Rh₂Te₂IBr (Cm), at T = 600 K by r²SCAN+rVV10 => frequency below which heat is carried in 100 nm grains (50%) 50 cm-1, frequency below which heat is carried in 100 nm grains (90%) 82 cm-1
Gd₂SiO₅ (C2/c), at T = 600 K by r2SCAN meta-GGA => frequency below which heat is carried in 100 nm grains (50%) 52 cm-1, frequency below which heat is carried in 100 nm grains (90%) 296 cm-1
Cu₂CdGeTe₃Se (Cm), at T = 300 K by r²SCAN+rVV10 => frequency below which heat is carried in 100 nm grains (50%) 39 cm-1, frequency below which heat is carried in 100 nm grains (90%) 93 cm-1
NaBa₃BiO₆ (R3̄c), at T = 600 K by r2SCAN meta-GGA => frequency below which heat is carried in 100 nm grains (50%) 50 cm-1, frequency below which heat is carried in 100 nm grains (90%) 139 cm-1
Ni2FePdO6 (R3), at 300 K by r²SCAN+U => frequency below which heat is carried in 100 nm grains (50%) 107 cm-1, frequency below which heat is carried in 100 nm grains (90%) 227 cm-1
KYSiS₄ (P2₁), at T = 600 K by r2SCAN meta-GGA => frequency below which heat is carried in 100 nm grains (50%) 41 cm-1, frequency below which heat is carried in 100 nm grains (90%) 197 cm-1
SnP₂S₆ (R3), at T = 600 K by r²SCAN+rVV10 => frequency below which heat is carried in 100 nm grains (50%) 51 cm-1, frequency below which heat is carried in 100 nm grains (90%) 88 cm-1
Sm4N2S3 (C2/m), at 300 K by r2SCAN meta-GGA => frequency below which heat is carried in 100 nm grains (50%) 72 cm-1, frequency below which heat is carried in 100 nm grains (90%) 154 cm-1
BaB₂S₃O₁₃ (Pnma), at T = 300 K by r2SCAN meta-GGA => frequency below which heat is carried in 100 nm grains (50%) 58 cm-1, frequency below which heat is carried in 100 nm grains (90%) 583 cm-1
BaHfN2 (P4/nmm), at 300 K by r2SCAN meta-GGA => frequency below which heat is carried in 100 nm grains (50%) 95 cm-1, frequency below which heat is carried in 100 nm grains (90%) 433 cm-1
LaMg₂VN₄ (Pmn2₁), at T = 300 K by r2SCAN meta-GGA => frequency below which heat is carried in 100 nm grains (50%) 73 cm-1, frequency below which heat is carried in 100 nm grains (90%) 281 cm-1
MgZrPd₂Sb₂ (I4̄2d), at T = 600 K by r2SCAN meta-GGA => frequency below which heat is carried in 100 nm grains (50%) 59 cm-1, frequency below which heat is carried in 100 nm grains (90%) 111 cm-1
Li₃AlSiO₅ (Pna2₁), at T = 300 K by r2SCAN meta-GGA => frequency below which heat is carried in 100 nm grains (50%) 114 cm-1, frequency below which heat is carried in 100 nm grains (90%) 277 cm-1
BaYGe₄N₇ (P6₃mc), at T = 600 K by r2SCAN meta-GGA => frequency below which heat is carried in 100 nm grains (50%) 74 cm-1, frequency below which heat is carried in 100 nm grains (90%) 307 cm-1
Y₂MnPdO₆ (P2₁/c), at T = 300 K by r²SCAN+U => frequency below which heat is carried in 100 nm grains (50%) 80 cm-1, frequency below which heat is carried in 100 nm grains (90%) 239 cm-1
Ba₂NiN₂ (I4/mmm), at T = 300 K by r2SCAN meta-GGA => frequency below which heat is carried in 100 nm grains (50%) 64 cm-1, frequency below which heat is carried in 100 nm grains (90%) 153 cm-1